Task: estimate the HSE06-D3(BJ)//r²SCAN+rVV10 with a ωB97M-V cluster correction result for the etch step (*O)3Si(CF3) + HF(g) + H2O(g) → (*O)2SiF(CF3) + *OH + H2O(g) (HF breaking the Si-O back bond, with H2O as the proton's relay) on (101)-oriented α-cristobalite SiO$_{2}$ with 4.9 single surface silanol groups per square nanometer (1.63 nm² cell) (remark: not checked against measurements).
Answer: total adsorption energy of the two co-adsorbed reactants (negative for exothermic adsorption) -1.25 eV and energy of the separated products relative to the separated reactants 0.96 eV